Computed values

Task: estimate the HSE06 ΔSCF on r2SCAN+rVV10 geometries result for a surface Al atom (bonded to 5 O; 2.2 Å below the surface's top heavy atom) of bare amorphous Al2O3 (remark: one small patch, and a learned potential made the glass).
Answer: ΔEB(Al 2p3/2) relative to the substrate line 0.38 eV